Calculated properties

Q: What does r2SCAN give for Fe4Si3Ge5 (No. 5)?
A: The compression modulus is 135 GPa.

Task: estimate the optB88-vdW result for a neutral gallium vacancy (VGa) (site 1 of 2) in GaAl2As3 (No. 6) (24-atom cell, from the pure elements) (remark: doubtful: it includes the strain energy of another functional's geometry).
Answer: defect formation energy 3.2 eV